{"formula": "Be8P2Se5", "sg": "P42/nmc", "xc": "an independent-particle absorption spectrum (r2SCAN+rVV10, shifted to HSE06's gap)", "high-frequency dielectric constant ε_∞ in the independent-particle approximation": 6.52, "independent-particle birefringence Δn in the long-wavelength limit": 0.030, "n(0) (IPA)": 2.55, "spread in the absorption edge across light polarizations [eV]": 1.43, "calculated optical absorption edge minus bandgap [eV]": 1.08}